{"formula": "hydroxylated α-Al2O3(0001), with 15.3 bridging OH per nm²", "case": "surface O atom (bonded to 2 Al, and to Al of the adsorbate; accepting an H bond from O; level with the adsorbate-free surface's top heavy atom; one of 2 alike) beside the adsorbed product of the step (O)2AlMe* + H2O → (O)2Al(OH)* + CH4 (earlier: AlMe3 monomer binds at O-H and loses Me as CH4, then the grafted group loses Me as CH4 to another O-H), coverage 0.73 per nm²", "xc": "r2SCAN+rVV10", "remark": "the product may have lower forms", "smallest bond length d(O–Al) [Å]": 1.77, "max. O-Al bond distance [Å]": 1.95, "O–Al bond length to the adsorbate [Å]": 1.74, "H···acceptor distance of the hydrogen bond accepted from O [Å]": 2.22}